Simulation summary

BaPdZn2 [R-3m] by r²SCAN+SOC => DOS near E$_{F}$ (about ±0.2 eV) 0.573 states/eV per atom, ⟨v$_{F}$⟩ 5.084 10⁵ m/s